Computed values

compound & space group & case & method & remark & result \\
\hline
Al2KGeAs & P-3m1, No. 164 & temperature: 300 & r2SCAN+rVV10 & - & κL along the highest-κ direction at room temperature (r2SCAN, BTE) 7.82 W m-1 K-1; isotope-pure κph at room temperature, averaged over directions (BTE, r2SCAN) 6.11 W m-1 K-1; four-phonon scattering rate of heat-carrying phonons normalized to their total rate at room temperature (Boltzmann equation, r2SCAN functional) 10.0 %; Λ at κ_cum/κL = 0.5 (r2SCAN phonon BTE, 300 K) 26.4 nm; a-axis lattice thermal conductivity at room temperature (r2SCAN, phonon BTE) 7.82 W m-1 K-1; lattice thermal cond. κ_latt ∥ b (T = 300 K, r2SCAN, Boltzmann eq.) 7.82 W m-1 K-1 \\
B7O3N5 & R3m, No. 160 & temperature: 300, grain: 20 & DFT-r2SCAN & - & κL along the highest-κ direction at room temperature (r2SCAN, BTE) 142.86 W m-1 K-1; isotope-pure κph at room temperature, averaged over directions (BTE, r2SCAN) 146.44 W m-1 K-1; four-phonon scattering rate of heat-carrying phonons normalized to their total rate at room temperature (Boltzmann equation, r2SCAN functional) 2.4 %; Λ at κ_cum/κL = 0.5 (r2SCAN phonon BTE, 300 K) 150.8 nm; a-axis lattice thermal conductivity at room temperature (r2SCAN, phonon BTE) 142.86 W m-1 K-1; lattice thermal cond. κ_latt ∥ b (T = 300 K, r2SCAN, Boltzmann eq.) 142.86 W m-1 K-1 \\
W2TaKSi6N12 & P-62m, No. 189 & temperature: 300 & DFT-r2SCAN & - & κL along the highest-κ direction at room temperature (r2SCAN, BTE) 113.10 W m-1 K-1; isotope-pure κph at room temperature, averaged over directions (BTE, r2SCAN) 81.40 W m-1 K-1; four-phonon scattering rate of heat-carrying phonons normalized to their total rate at room temperature (Boltzmann equation, r2SCAN functional) 3.8 %; Λ at κ_cum/κL = 0.5 (r2SCAN phonon BTE, 300 K) 103.9 nm; a-axis lattice thermal conductivity at room temperature (r2SCAN, phonon BTE) 113.10 W m-1 K-1; lattice thermal cond. κ_latt ∥ b (T = 300 K, r2SCAN, Boltzmann eq.) 113.10 W m-1 K-1 \\
Li2HgSiTe4 & I-42m & temperature: 300 & r2SCAN+rVV10 & - & κL along the highest-κ direction at room temperature (r2SCAN, BTE) 1.59 W m-1 K-1; isotope-pure κph at room temperature, averaged over directions (BTE, r2SCAN) 1.44 W m-1 K-1; four-phonon scattering rate of heat-carrying phonons normalized to their total rate at room temperature (Boltzmann equation, r2SCAN functional) 25.3 %; Λ at κ_cum/κL = 0.5 (r2SCAN phonon BTE, 300 K) 12.1 nm; a-axis lattice thermal conductivity at room temperature (r2SCAN, phonon BTE) 1.59 W m-1 K-1; lattice thermal cond. κ_latt ∥ b (T = 300 K, r2SCAN, Boltzmann eq.) 1.59 W m-1 K-1 \\
Pt3MgO6 & Cmmm, No. 65 & temperature: 300 & DFT-r2SCAN & - & κL along the highest-κ direction at room temperature (r2SCAN, BTE) 37.49 W m-1 K-1; isotope-pure κph at room temperature, averaged over directions (BTE, r2SCAN) 30.36 W m-1 K-1; four-phonon scattering rate of heat-carrying phonons normalized to their total rate at room temperature (Boltzmann equation, r2SCAN functional) 7.0 %; Λ at κ_cum/κL = 0.5 (r2SCAN phonon BTE, 300 K) 108.7 nm; a-axis lattice thermal conductivity at room temperature (r2SCAN, phonon BTE) 30.47 W m-1 K-1; lattice thermal cond. κ_latt ∥ b (T = 300 K, r2SCAN, Boltzmann eq.) 22.00 W m-1 K-1 \\
Be3B8O6N6 & Pmm2 & temperature: 300 & DFT-r2SCAN & - & κL along the highest-κ direction at room temperature (r2SCAN, BTE) 53.65 W m-1 K-1; isotope-pure κph at room temperature, averaged over directions (BTE, r2SCAN) 27.69 W m-1 K-1; four-phonon scattering rate of heat-carrying phonons normalized to their total rate at room temperature (Boltzmann equation, r2SCAN functional) 11.0 %; Λ at κ_cum/κL = 0.5 (r2SCAN phonon BTE, 300 K) 29.4 nm; a-axis lattice thermal conductivity at room temperature (r2SCAN, phonon BTE) 53.65 W m-1 K-1; lattice thermal cond. κ_latt ∥ b (T = 300 K, r2SCAN, Boltzmann eq.) 16.96 W m-1 K-1 \\
cristobalite-type BPO4 & - & temperature: 300 & DFT-r2SCAN & - & κL along the highest-κ direction at room temperature (r2SCAN, BTE) 57.95 W m-1 K-1; isotope-pure κph at room temperature, averaged over directions (BTE, r2SCAN) 55.41 W m-1 K-1; four-phonon scattering rate of heat-carrying phonons normalized to their total rate at room temperature (Boltzmann equation, r2SCAN functional) 7.4 %; Λ at κ_cum/κL = 0.5 (r2SCAN phonon BTE, 300 K) 53.2 nm; a-axis lattice thermal conductivity at room temperature (r2SCAN, phonon BTE) 57.95 W m-1 K-1; lattice thermal cond. κ_latt ∥ b (T = 300 K, r2SCAN, Boltzmann eq.) 57.95 W m-1 K-1 \\
AlBeAsTe & R3m, No. 160 & temperature: 300 & DFT-r2SCAN & - & κL along the highest-κ direction at room temperature (r2SCAN, BTE) 60.41 W m-1 K-1; isotope-pure κph at room temperature, averaged over directions (BTE, r2SCAN) 64.50 W m-1 K-1; four-phonon scattering rate of heat-carrying phonons normalized to their total rate at room temperature (Boltzmann equation, r2SCAN functional) 10.7 %; Λ at κ_cum/κL = 0.5 (r2SCAN phonon BTE, 300 K) 174.9 nm; a-axis lattice thermal conductivity at room temperature (r2SCAN, phonon BTE) 60.41 W m-1 K-1; lattice thermal cond. κ_latt ∥ b (T = 300 K, r2SCAN, Boltzmann eq.) 60.41 W m-1 K-1 \\
In2HgS4 & Fd-3m, No. 227 & temperature: 300 & r2SCAN+rVV10 & - & κL along the highest-κ direction at room temperature (r2SCAN, BTE) 1.76 W m-1 K-1; isotope-pure κph at room temperature, averaged over directions (BTE, r2SCAN) 1.77 W m-1 K-1; four-phonon scattering rate of heat-carrying phonons normalized to their total rate at room temperature (Boltzmann equation, r2SCAN functional) 12.0 %; Λ at κ_cum/κL = 0.5 (r2SCAN phonon BTE, 300 K) 12.1 nm; a-axis lattice thermal conductivity at room temperature (r2SCAN, phonon BTE) 1.76 W m-1 K-1; lattice thermal cond. κ_latt ∥ b (T = 300 K, r2SCAN, Boltzmann eq.) 1.76 W m-1 K-1 \\
Mn3CdSeS3 & P3m1, No. 156 & temperature: 300 & DFT-r2SCAN & without scattering by spins & κL along the highest-κ direction at room temperature (r2SCAN, BTE) 6.19 W m-1 K-1; isotope-pure κph at room temperature, averaged over directions (BTE, r2SCAN) 5.02 W m-1 K-1; a-axis lattice thermal conductivity at room temperature (r2SCAN, phonon BTE) 6.19 W m-1 K-1; lattice thermal cond. κ_latt ∥ b (T = 300 K, r2SCAN, Boltzmann eq.) 6.19 W m-1 K-1; c-axis lattice thermal conductivity at room temperature from the Boltzmann transport equation with r2SCAN 2.54 W m-1 K-1 \\
VS & P63/mmc & temperature: 300 & DFT-r2SCAN & without scattering by spins & κL along the highest-κ direction at room temperature (r2SCAN, BTE) 26.62 W m-1 K-1; isotope-pure κph at room temperature, averaged over directions (BTE, r2SCAN) 23.04 W m-1 K-1; a-axis lattice thermal conductivity at room temperature (r2SCAN, phonon BTE) 21.10 W m-1 K-1; lattice thermal cond. κ_latt ∥ b (T = 300 K, r2SCAN, Boltzmann eq.) 21.10 W m-1 K-1; c-axis lattice thermal conductivity at room temperature from the Boltzmann transport equation with r2SCAN 26.62 W m-1 K-1 \\
Ag3TaTe4 & P-43m & temperature: 300 & r2SCAN+rVV10 & - & κL along the highest-κ direction at room temperature (r2SCAN, BTE) 2.24 W m-1 K-1; isotope-pure κph at room temperature, averaged over directions (BTE, r2SCAN) 2.25 W m-1 K-1; four-phonon scattering rate of heat-carrying phonons normalized to their total rate at room temperature (Boltzmann equation, r2SCAN functional) 32.6 %; Λ at κ_cum/κL = 0.5 (r2SCAN phonon BTE, 300 K) 88.7 nm; a-axis lattice thermal conductivity at room temperature (r2SCAN, phonon BTE) 2.24 W m-1 K-1; lattice thermal cond. κ_latt ∥ b (T = 300 K, r2SCAN, Boltzmann eq.) 2.24 W m-1 K-1 \\